Calculated properties

HSE06 run on rhombohedral SnCdPb2Te4 (R3m), uniaxial strain ε = -1% along [0001] finished: theoretical bandgap = 0.56 eV
HSE06 run on NbNiSi (P4/nmm) finished: theoretical bandgap = 0.00 eV
WC run on tetragonal ZnAgAu2 (P4/mmm) finished: theoretical bandgap = 0.00 eV
r2SCAN-L run on tetragonal In2CuPdAu2 (P-4m2) finished: theoretical bandgap = 0.00 eV
DD-RSH-CAM run on MgHgS2 (R-3m) finished: theoretical bandgap = 2.98 eV
HSE06+D3(BJ) run on trigonal TiSn2S2Se4 (P-3m1), +1.5% biaxial strain parallel to (0001) finished: theoretical bandgap = 0.75 eV
PBEsol run on trigonal Al3AsSb2 (P3m1), -1.6% biaxial strain parallel to (0001) finished: theoretical bandgap = 0.45 eV
r²SCAN run on monoclinic Sn2LiI5 (C2) finished: theoretical bandgap = 1.40 eV
HSE06 run on Sc2InYN4 (Cmmm) finished: theoretical bandgap = 1.83 eV
HSE06 run on trigonal Zn3MgSe2Te2 (P3m1), -3.6% biaxial strain parallel to (0001) finished: theoretical bandgap = 1.51 eV
HSE06 run on triclinic Ga4Se2Te3S (P1) finished: theoretical bandgap = 1.73 eV
HSE06 run on tetragonal Sb2Al3P5 (I-4m2), at 3 GPa finished: theoretical bandgap = 0.00 eV